{"compound": "amorphous InGaZnO4 (a-InGaZnO4)", "system": "O atom (bonded to 1 Ga and 2 Zn; 3.35 Å from the defect) at an O vacancy (charge 0; the missing O was bonded to 1 In, 1 Ga and 1 Zn; nearest metals Ga at 1.7 Å, Zn at 1.8 Å, In at 2.4 Å, Zn at 3.2 Å and In at 3.4 Å)", "method": "LAK on r2SCAN geometries", "remark": "such values missed their lab check; a learned potential made the glass", "¹⁷O quadrupole coupling constant (C_Q) [MHz]": 5.53}
{"compound": "silicon at the coincidence interface joining Rh(111) to bcc Ta(110)", "system": "minimum-energy site, one solute / 0.75 nm², 6:5 surface supercell match, θ = 19.5°, Ta strains -0.4% and -2.4%", "method": "DFT (r2SCAN)", "remark": "an idealized interface, with no sites tried inside the Ta", "solute-to-nearest-Rh distance for the Si solute [angstrom]": 2.56, "net Bader charge of the Si solute [e]": 0.65, "Voronoi volume VV of solute Si [Å3]": 13.4}
{"compound": "Ru", "space_group": "P63/mmc", "system": "interstitial N", "method": "DFT-PBEsol", "remark": "not checked against measurements", "relative formation energy of N (most stable site = 0) [eV]": 0.00}
{"compound": "O diffusion in fcc Rh along the Σ3 (111) symmetric tilt grain boundary with tilt axis [1-10]", "method": "RPBE", "remark": "the same calculation in r2SCAN missed its lab check", "Em(O_i) along [1-10] [eV]": 1.24, "Em(O_i) along [11-2] [eV]": 1.24}
{"compound": "amorphous SiO2 presenting 1.4 free OH per nm²", "system": "ligand transfer O* + NbCl5 → O-NbCl4* + Cl*, which hands Cl to a top Si atom (originally bonded to 4 O), periodic surface cell, 1.45 nm² in area", "method": "r2SCAN+rVV10", "remark": "not checked against measurements; one patch of a glass that a learned potential made; the site is in a strained three-membered ring; the surface is metastable, as it has a lower form", "adsorption energy before reaction (negative if bound) [eV]": -0.98, "reaction energy relative to the separated reactants [eV]": -1.74}
{"compound": "the reaction Mo(Cp)* → Mo* + (Cp)* on Mo(110) precovered with 10.7 O per nm²", "system": "1.12 nm² cell", "method": "RPBE//rev-vdW-DF2", "remark": "the layer has a lower arrangement that the search missed; the saddle has no imaginary mode on a rigid slab; the layer rearranges into a higher form than its reference, and a lower one may exist; DFT didn't follow the whole path; it binds differently on the clean surface", "transition-state destabilization relative to the clean surface, both energies referenced to the gas (positive = less stable) [eV]": 3.21}
{"compound": "polar orthorhombic (Pca21) Hf0.5Zr0.5O2 with Ce on 6.25% of the cation sites", "system": "(001) film at -1% biaxial strain, one quasi-random Hf15Zr15Ce2O64 cell, uniform polarization reversal through the tetragonal structure", "method": "HSE06 on r2SCAN+rVV10 geometries", "remark": "not checked against measurements", "energy barrier to polarisation reversal, ΔEb [meV per formula unit]": 49.0}
{"compound": "the gas-phase ligand exchange Si(OCH3)4 + Al(CH3)3 → Si(CH3)(OCH3)3 + Al(CH3O)(CH3)2", "method": "transition-state theory with Eckart tunneling on PBE0-D3(BJ)//ωB97X-D3(BJ)", "remark": "not checked against measurements", "log₁₀ of the rate coefficient in cm³ molecule⁻¹ s⁻¹ at 100 °C in the high-pressure limit": -20.5, "log₁₀ of the rate coefficient in cm³ molecule⁻¹ s⁻¹ at 200 °C in the high-pressure limit": -19.6, "log₁₀ of the rate coefficient in cm³ molecule⁻¹ s⁻¹ at 300 °C in the high-pressure limit": -18.9, "log₁₀ of the rate coefficient in cm³ molecule⁻¹ s⁻¹ at 400 °C in the high-pressure limit": -18.4}
{"compound": "Rh2Si (rhodium silicide)", "space_group": "Pnma", "system": "(102)-oriented surface, outer planes as cut: Rh/Rh/Rh/Rh at depths of 0.0/0.4/0.6/0.7 Å, axes: 5.5 × 3.9 × 7.4 Å", "method": "r2SCAN+rVV10//rev-vdW-DF2", "remark": "not checked against measurements", "surface formation energy (at mid-range chemical potentials) [J/m²]": 3.16}
{"compound": "Zn/Sn co-substituted wurtzite AlN with cation-site fractions of 8.33% Zn and 8.33% Sn", "system": "zero external stress, random alloy modelled by one Al40Zn4Sn4N48 SQS, no domain walls", "method": "r2SCAN+rVV10", "clamped-ion piezoelectric constant e33 [C/m²]": -0.47, "internal-relaxation part of the piezoelectric stress coefficient e33 [C/m²]": 2.03, "clamped-ion elastic constant C33 [GPa]": 455}
{"compound": "gas-phase reaction HfH(OMe)3 → Hf(OMe)3 + H", "method": "PBE0-D3(BJ)", "d(Hf-H) to the leaving ligand in the reactant [angstrom]": 1.851, "Wiberg-Mayer bond order to the leaving group (total)": 0.82, "relaxed bond force constant k_relaxed for the bond that dissociates [N/m]": 164, "Bader charge of the leaving ligand in the reactant [e]": -0.58, "De (frozen fragment geometries) [kJ mol⁻¹]": 343}
{"compound": "single Na atom on unsupported 1H-phase WS2 monolayer with one substitutional O at an upper-face S site", "method": "HSE06+rVV10 on r2SCAN+rVV10 geometries", "remark": "the same calculation in r2SCAN+rVV10 missed its lab check", "E_sheet + E_free atom − E_sheet+atom at the most stable site [eV]": 1.33, "energy at the top of the pass-through barrier, relative to the atom far from the sheet [eV]": 6.99, "most favorable site energy, adatom on the perfect sheet as reference [eV]": -0.37, "transition-state energy for passing through the sheet, relative to an adatom on the pristine sheet [eV]": 7.95}